DFT results

Formula	Space group	Functional	Bulk modulus [GPa]
TaVGaC	#164	DFT-r2SCAN	195